DFT results

[PBEsol] Rh₃Y₇ in P6₃mc, hexagonal, neutral Y vacancy (site 2 of 3), 40-atom cell, Y-rich: formation energy = 2.9 eV
[HSE06] zinc-blende BP in F-43m, Pt substituting for B, 1 in 27: calculated gap between filled and empty levels = 0.000 eV
[PBEsol] Zr2Al2Si2C5 in R-3m, neutral Al vacancy, 33-atom cell: density of states within about 0.4 eV of the Fermi level = 0.237 states/eV per atom
[HSE06] Zn₈Ag₈TaSc₁₅ in I4mm, tetragonal: density of states within about 0.4 eV of the Fermi level = 0.561 states/eV per atom
[r2SCAN+SOC] TiSc₅As₆ in C2/m, monoclinic: calculated band gap = 0.0 eV
[PET-OMAD-S (machine-learned potential)] ZrZn₂Ge₂ in Cmcm, orthorhombic: lowest optical phonon at the zone centre (negative if imaginary) = 68.69 cm⁻¹
[vdW-DF2] Sn₆InRh₄ in I4̄2m, tetragonal, (100) face, 10.3 Å film (remark: doubtful: it includes the strain energy of another functional's geometry): surface energy = 0.8 J/m2
[r2SCAN] Ga₂Co₄MnV in R3̄m, rhombohedral, neutral Co-on-vanadium antisite, 32-atom cell (remark: doubtful): density of states within about 0.4 eV of the Fermi level = 0.484 states/eV per atom, spin polarisation near the Fermi level = 24.43 %, net spin moment of the cell = 28.28 μB, largest spin moment on one atom = 3.302 μB
[RPA@r2SCAN] Ti2Ir2SiGe in P-6m2: formation energy = -0.8 eV/atom
[SG4] Ga₂V₆C in I4/mmm, tetragonal, (101) face, 13.2 Å film (remark: doubtful: it includes the strain energy of another functional's geometry): surface energy = 2.6 J/m2
[r2SCAN] β1-AlCu₃, Ir substituting for Al, 1 in 8: lattice constant a = 5.786 Å, mean distance from the doped site to its 8 nearest neighbours = 2.535 Å, change in volume per atom = 0.181 %
[HSE06] Rh₃BaGe₂ in Imma, orthorhombic, neutral Ge vacancy, 36-atom cell: density of states within about 0.4 eV of the Fermi level = 0.339 states/eV per atom
[r2SCAN] Al₄Ru₅Ti in P4/mmm, tetragonal: density of states within about 0.4 eV of the Fermi level = 0.635 states/eV per atom
[PBEsol] TaTiBa₂O₆ in Fm3̄m, cubic, W substituting for Ta, 1 in 4: density of states within about 0.4 eV of the Fermi level = 0.231 states/eV per atom
[PBEsol] WTa₃, slab model of the (110) surface, about 9 Å thick: density of states within about 0.2 eV of the Fermi level = 0.996 states/eV per atom
[PBEsol+SOC] HfMnIr2 in Fm-3m: net magnetic moment = 1.2 μB/atom
[PBEsol] Zn₃Mg₂S₂O₃ in P1, triclinic: mean electron effective mass = 0.21 m_e
[LDA] AuNa₂RbO₂ in Pnnm, orthorhombic, (100) face, 11.2 Å film (remark: doubtful: it includes the strain energy of another functional's geometry): surface energy = 0.6 J/m2
[HSE06] Sc4PdZnGa2 in R-3m, (11-20) surface, 9.3 Å film (remark: doubtful: it includes the strain energy of another functional's geometry): surface energy = 1.4 J/m2
[PBEsol] AgY₂NaSe₄ in P2/m, monoclinic, Co substituting for Ag, 1 in 4: substitution energy = 1.1 eV
[SevenNet-0 (machine-learned potential)] Pd₂WNbSi₂ in P2₁/m, monoclinic: bulk modulus = 202 GPa
[PET-OMat-S (machine-learned potential)] Nb3MoRu in Cmcm, (010) surface, 16.1 Å film: surface energy = 2.7 J/m2
[LDA] ordered Sn₀.₅Ge₀.₅Se₂ in C2/c, monoclinic, freestanding sheet, 2 layers: ionization energy = 6.0 eV
[r2SCAN] La2Y2LuP5 in C2/m: density = 5.306 g/cm³, mean distance to the nearest neighbour = 2.848 Å, lattice constant a = 12.96 Å, lattice constant b = 5.832 Å, lattice constant c = 9.176 Å, β of the conventional cell = 134.9 °